Calculations on the gas-phase ligand-exchange reaction NbBr5 + AlCl3 → NbBr4Cl + AlBrCl2 with ωB97M-V//ωB97X-D3(BJ) (remark: not checked against measurements) yield a ΔrH(298 K) of -0.1 kJ/mol, a ΔG of reaction at 100 °C and 1 bar of -6.2 kJ/mol, a ΔG of reaction at 200 °C and 1 bar of -7.9 kJ/mol, a ΔG of reaction at 300 °C and 1 bar of -9.7 kJ/mol and a ΔG of reaction at 400 °C and 1 bar of -11.5 kJ/mol. With PBE0-D3(BJ), we obtain for the gas-phase reaction Te(NEtMe)2 → TeH(NEtMe) + MeN=CHMe (remark: not checked against measurements) a ΔH_rxn at 298 K of 57.6 kJ/mol and a ΔS_rxn at 298 K and 1 bar of 190 J/(mol K). With PBE0-D3(BJ)//ωB97X-D3(BJ), we obtain for the gas-phase ligand exchange WOCl4 + SiH3N(CH3)2 → WO(N(CH3)2)Cl3 + SiH3Cl (remark: not checked against measurements) a ΔrH(298 K) of -67.3 kJ/mol. Calculations on the gas-phase reaction CH2F2 → CHF + HF with r²SCAN-D4//PBE0-D3(BJ) (remark: not checked against measurements) yield a ΔrH(298 K) of 341.5 kJ/mol. Calculations on the gas-phase reaction Ge(OMe)4 + NH3 → Ge(NH2)(OMe)3 + MeOH with PBE0-D3(BJ) (remark: not checked against measurements) yield a ΔH_rxn at 298 K of 18.2 kJ/mol and a ΔS_rxn at 298 K and 1 bar of 27 J/(mol K). With CCSD(T)//PBE0-D3(BJ), we obtain for the gas-phase reaction cyclo[CH(CH2CH3)CH2CH2CH2CH2CH2] → cyclo[C(CHCH3)CH2CH2CH2CH2CH2] + H2 (remark: not checked against measurements) a ΔrH(298 K) of 116.4 kJ/mol. With ωB97M(2)//PBE0-D3(BJ), we obtain for the gas-phase reaction ZrH4 + H2S → ZrH3(SH) + H2 (remark: not checked against measurements) a ΔH_rxn at 298 K of -146.3 kJ/mol. Calculations on the gas-phase reaction Bi(OMe)3 → BiH(OMe)2 + HCHO with ωB97M(2)//PBE0-D3(BJ) (remark: not checked against measurements) yield a ΔH_rxn at 298 K of 129.9 kJ/mol. With PBE0-D3(BJ)//ωB97X-D3(BJ), we obtain for the gas-phase ligand exchange GaF3 + AlH3 → GaHF2 + AlH2F (remark: not checked against measurements) a ΔrH(298 K) of -133.3 kJ/mol. With ωB97M(2)//PBE0-D3(BJ), we obtain for the gas-phase reaction In(NMe2)3 + HF → InF(NMe2)2 + HNMe2 (remark: not checked against measurements) a ΔH_rxn at 298 K of -68.2 kJ/mol. With r²SCAN-D4//PBE0-D3(BJ), we obtain for the gas-phase reaction Ti(CH3)Cl3 → TiCl3 + CH3 a ΔrH(298 K) of 226.3 kJ/mol. Calculations on the gas-phase reaction Hf(NMe2)3(OiPr) → HfH(NMe2)3 + Me2CO with CCSD(T)//PBE0-D3(BJ) (remark: not checked against measurements) yield a ΔH_rxn at 298 K of 227.2 kJ/mol. With ωB97M-V//ωB97X-D3(BJ), we obtain for the gas-phase ligand-exchange reaction MoOCl4 + SiH2I2 → MoOCl3I + SiH2ClI (remark: not checked against measurements) a ΔrH(298 K) of -13.8 kJ/mol, a ΔG of reaction at 100 °C and 1 bar of -20.9 kJ/mol, a ΔG of reaction at 200 °C and 1 bar of -22.8 kJ/mol, a ΔG of reaction at 300 °C and 1 bar of -24.6 kJ/mol and a ΔG of reaction at 400 °C and 1 bar of -26.4 kJ/mol. Calculations on the gas-phase reaction SiF3N(CH3)2 → CH3NCH2 + SiHF3 with optB88-vdW//PBE0-D3(BJ) (remark: not checked against measurements) yield a ΔrH(298 K) of 153.3 kJ/mol. With ωB97M-V//PBE0-D3(BJ), we obtain for the gas-phase reaction Si(CH3)3(N(C(CH3)(NCH3))(CH3)) → Si(CH3)(N(C(CH3)(NCH3))(CH3)) + C2H6 (remark: not checked against measurements) a ΔrH(298 K) of 164.1 kJ/mol. With ωB97M-V//PBE0-D3(BJ), we obtain for the gas-phase reaction cyclo[C(CH3)(SiI3)CHCHCHCH] → cyclo[C(CH3)(SiI2)CHCHCHCH] + I (remark: not checked against measurements) a ΔrH(298 K) of 285.6 kJ/mol. Calculations on the gas-phase reaction Hf(iPr)Cl3 → HfHCl3 + propene with ωB97M(2)//PBE0-D3(BJ) (remark: not checked against measurements) yield a ΔH_rxn at 298 K of 126.8 kJ/mol. With PBE0-D3(BJ), we obtain for the gas-phase reaction Se(iBu)2 → SeH(iBu) + Me2C=CH2 (remark: not checked against measurements) a ΔH_rxn at 298 K of 83.8 kJ/mol and a ΔS_rxn at 298 K and 1 bar of 189 J/(mol K). Calculations on the gas-phase reaction InH2(OH) → InH + H2O with ωB97M(2)//PBE0-D3(BJ) (remark: not checked against measurements) yield a ΔH_rxn at 298 K of 43.1 kJ/mol. With PBE0-D3(BJ)//ωB97X-D3(BJ), we obtain for the gas-phase reaction MoOF4 + cyclo[NHSiH2NHSiH2] → MoO(cyclo[NSiH2NHSiH2])F3 + HF (second reactant: a molecular model of a silazane ring of two Si; surface modeled: silicon nitride) (remark: not checked against measurements; a structure keeps a stray imaginary mode) a ΔrH(298 K) of 11.8 kJ/mol. With ωB97M(2)//PBE0-D3(BJ), we obtain for the gas-phase reaction Rh(cod)Cp → Rh(cyclo[CH2CH2CHCHCH2CHCHCH])Cp + H (cod: 1,5-cyclooctadiene) (remark: not checked against measurements) a ΔrH(298 K) of 374.7 kJ/mol. Calculations on the gas-phase reaction Si(CH3)2(N(CH3)2)2 + HOSiH2OSiH2OH → Si(CH3)2(N(CH3)2)(OSiH2OSiH2OH) + HN(CH3)2 (second reactant: a molecular model of a pair of neighbouring silanols; surface modeled: silica) with PW6B95-D3(BJ)//ωB97X-D3(BJ) (remark: not checked against measurements) yield a ΔrH(298 K) of -93.5 kJ/mol. Calculations on the gas-phase reaction Al(C2H5)2F → Al(C2H5)(CH2)F + CH3 with ωB97M-V//PBE0-D3(BJ) (remark: not checked against measurements) yield a ΔrH(298 K) of 345.6 kJ/mol. Calculations on the gas-phase reaction Al(N(CH3)2)2F → AlH(N(CH3)2)F + CH3NCH2 with r²SCAN-D4//PBE0-D3(BJ) (remark: not checked against measurements) yield a ΔrH(298 K) of 169.2 kJ/mol. With PBE0-D3(BJ)//ωB97X-D3(BJ), we obtain for the gas-phase reaction Si(CH3)3(NHSi(CH3)3) + Si(OH)3(Si(OH)3) → Si(CH3)3(Si(OH)3) + Si(CH3)3(NHSi(OH)3) (second reactant: a molecular model of an oxygen vacancy, which is an Si-Si bond; surface modeled: silica) (remark: not checked against measurements) a ΔrH(298 K) of -18.7 kJ/mol. Calculations on the gas-phase protolysis ZrF4 + CH3OH → Zr(CH3O)F3 + HF with ωB97M-V//ωB97X-D3(BJ) (remark: this method missed its lab check on transition metals' reaction enthalpies) yield a ΔrH(298 K) of 29.2 kJ/mol, a ΔG of reaction at 100 °C and 1 bar of 30.5 kJ/mol, a ΔG of reaction at 200 °C and 1 bar of 31.6 kJ/mol, a ΔG of reaction at 300 °C and 1 bar of 32.7 kJ/mol and a ΔG of reaction at 400 °C and 1 bar of 33.9 kJ/mol. With PBE0-D3(BJ)//ωB97X-D3(BJ), we obtain for the gas-phase ligand-exchange reaction ScBr3 + BH3 → ScHBr2 + BH2Br (remark: not checked against measurements) a ΔrH(298 K) of 130.8 kJ/mol. Calculations on the gas-phase reaction SiMe2(OMe)2 + H2O → SiMe(OH)(OMe)2 + CH4 with ωB97M(2)//PBE0-D3(BJ) yield a ΔH_rxn at 298 K of -112.5 kJ/mol. With ωB97M-V//ωB97X-D3(BJ), we obtain for the gas-phase silylation Ru(acac)2(CO)2 + SiH4 → Ru(SiH3)(acac)(CO)2 + Hacac (Hacac: acetylacetone (enol), acac: acetylacetonate) (remark: not checked against measurements) a ΔrH(298 K) of 20.3 kJ/mol, a ΔG of reaction at 100 °C and 1 bar of -2.1 kJ/mol, a ΔG of reaction at 200 °C and 1 bar of -8.6 kJ/mol, a ΔG of reaction at 300 °C and 1 bar of -15.1 kJ/mol and a ΔG of reaction at 400 °C and 1 bar of -21.7 kJ/mol. Calculations on the gas-phase ligand exchange MoOF4 + Si2H6 → MoH(O)F3 + SiH3SiH2F with r²SCAN-D4//ωB97X-D3(BJ) (remark: not checked against measurements) yield a ΔrH(298 K) of 13.8 kJ/mol. Calculations on the gas-phase reaction Ni(dmap)2 → Ni(dmap) + dmap (dmap: 1-dimethylamino-2-propoxide) with RPBE//PBE0-D3(BJ) (remark: not checked against measurements; a ground state's spin is unsure) yield a ΔrH(298 K) of 326.4 kJ/mol. Calculations on the gas-phase reaction Hf(N(CH3)2)4 → HfH(N(CH3)2)3 + CH3NCH2 with r²SCAN+rVV10//PBE0-D3(BJ) (remark: not checked against measurements) yield a ΔrH(298 K) of 194.2 kJ/mol.